DFT results

When AlScCu₂O₄ (space group R3̄m) (SL with (m, n) = (1, 1)) is calculated with TASK, the onset of strong absorption (10 per μm) is 3.056 eV, the reflectance at 589 nm is 15.48 %, the refractive index at 589 nm is 2.297, the extinction coefficient at 589 nm is 0.000, the refractive index at 193 nm is 1.971 and the extinction coefficient at 193 nm is 0.546.

We ran MACE-MPA-0 (machine-learned potential) on MgCaEuPAs (space group Cmc2₁) and found that its bulk modulus is 47 GPa.

When marcasite-type RuN₂ is calculated with PBEsol+SOC, the density of states within about 0.4 eV of the Fermi level is 0.527 states/eV per atom.

We ran HSE06 on Al₂SbAs (space group P4̄2₁m) (SL with (m, n) = (2, 2)) and found that its density is 3.823 g/cm³, its mean distance to the nearest neighbour is 2.505 Å, its lattice constant a is 7.192 Å, its lattice constant c is 8.417 Å, its mean distance from As to its 4 nearest neighbours is 2.479 Å and its mean distance from Sb to its 4 nearest neighbours is 2.657 Å.